With PBE, we obtain for Si$_3$Ge$_3$N$_8$ [Pm] a ρ$_{calc}$ of 4.220 g/cc, a nearest-neighbor distance averaged over all atoms of 1.773 Å, a lattice parameter a of 7.879 Å, a unit-cell parameter b of 3.017 Å, a c of 7.886 Å and an interaxial angle β in the conventional cell of 119.6 °.

With LDA, we obtain for a CdZn$_2$Se$_3$(11$\bar{2}$0) slab [P3m1] (4.0 Å thick film) an E$_{vac}$ − E$_{VBM}$ of 5.92 eV.

Calculations on a neutral vacancy on the Ag sublattice (next to 8 Ag, 1 Bi, 1 Ga and 2 In) in Ag$_9$InGaBi [P3] (36-site supercell) with PBE yield a D(E) averaged from about 0.4 eV below to about 0.4 eV above E$_F$ of 0.326 states/eV per atom.

Calculations on the (101) face of Zr$_2$Si (dizirconium silicide) [I4/mcm] (4.1 Å thick film) with PBEsol yield a specific surface energy of 2.16 J/m2.

Calculations on a neutral As vacancy in In4AsP3 [P-43m] (32-atom cell) with r²SCAN (remark: doubtful) yield a total spin moment m$_s$ of the cell of 0.333 μB and a largest on-site spin moment of 0.015 μB.

Calculations on the (110) face of InP (indium(III) phosphide) (4.2 Å thick film) with PBE yield a nearest-neighbor distance averaged over all atoms of 2.510 Å, a separation of the film's two opposite outermost atomic planes of 2.572 Å and a shortest nearest-neighbor distance of 2.510 Å.

With HSE06@PBE, we obtain for a neutral vacancy on the Hf sublattice in HfZrO$_4$ (hafnium zirconate) [P$\bar{4}$m2] (24-site supercell) a calculated largest gap near E$_F$ of 3.184 eV, a calculated gap between the highest occupied and lowest unoccupied levels of 1.577 eV, a total spin moment m$_s$ of the cell of 4 μB and a largest on-site spin moment of 0.418 μB.

Calculations on a two-dimensional structure of Ga$_2$TeSe [R3m] (layer count 3) with rSCAN (remark: doubtful) yield a conduction band minimum below the vacuum level of 3.75 eV.

With HSEsol, we obtain for a two-dimensional structure of GeSb$_2$Se$_4$ [R3m] (1L) (remark: doubtful) an E$_{vac}$ − E$_{VBM}$ of 5.07 eV.

Calculations on substitutional aluminum on the silicon site in MgSiTe3 [R3m, no. 160] (substituted fraction x = 1/7) with rVV10 yield a substitution energy of -1.13 eV.

With r²SCAN, we obtain for the (100) face of stishovite (silicon dioxide) (10.5 Å thick film) a conduction band minimum below the vacuum level of 3.47 eV. When SiO2 (amorphous) is measured, the electron affinity is 0.9 eV (300 K, approximate).

With PBE, we obtain for a Bi dopant on a Ta site in TaNbC$_2$ [P$\bar{6}$m2] (substitution level 1/8) (remark: doubtful: it includes the strain energy of another functional's geometry) a substitution energy of 6.46 eV.

Calculations on a TaMoC$_2$(11$\bar{2}$0) slab [P$\bar{6}$m2] (5.9 Å thick film) with PBEsol yield a D(E) averaged from about 0.2 eV below to about 0.2 eV above E$_F$ of 0.686 states/eV per atom.

Calculations on an In$_4$GaSb$_5$(100) slab [Imm2] (9.1 Å thick film) with r²SCAN (remark: doubtful: it includes the strain energy of another functional's geometry) yield a specific surface energy of 0.45 J/m2.

With r²SCAN, we obtain for a neutral vacancy on the Si sublattice (site 3 of 7) in GeSi$_7$ [Pm] (32-site supercell) (remark: doubtful: the moment doesn't fit the electron count, so bands are partly filled on this k-mesh) a total spin moment m$_s$ of the cell of 1.856 μB and a largest on-site spin moment of 0.219 μB.

Calculations on a TaWO$_4$(100) slab [Cmmm] (3.5 Å thick film) with PBE (remark: doubtful) yield a D(E) averaged from about 0.2 eV below to about 0.2 eV above E$_F$ of 0.625 states/eV per atom.